DFT results

Calculations on BaSc2O(BO3)2 (R32) with r²SCAN + spin-orbit coupling yield a valence spin splitting of 0.00 meV and a conduction spin splitting of 0.00 meV.
Calculations on PbCu2SiS4 (P3221) with r²SCAN yield a mean Bader charge (Pb) of 1.18 e, a mean Bader charge (Cu) of 0.53 e, a mean Bader charge (Si) of 2.65 e and a mean Bader charge (S) of -1.22 e.